DFT results

With DFT-PBE, we obtain for TiTaPt2Si4 (P2/m) a mean distance d_avg of the 6 nearest atoms from the Pt site of 2.540 angstrom.
Calculations on the hafnium platinum sulfide HfPtS4 (P2/m) with PBE+D3(BJ) yield a mean distance d_avg of the 6 nearest atoms from the Pt site of 2.423 angstrom.
With rev-vdW-DF2, we obtain for the tungsten platinum telluride WPtTe4 (Cm) a mean distance d_avg of the 6 nearest atoms from the Pt site of 2.726 angstrom.
Calculations on Pt4S3Se3Te2 (Pm) with PBE+D3(BJ) yield a mean distance d_avg of the 6 nearest atoms from the Pt site of 2.587 angstrom.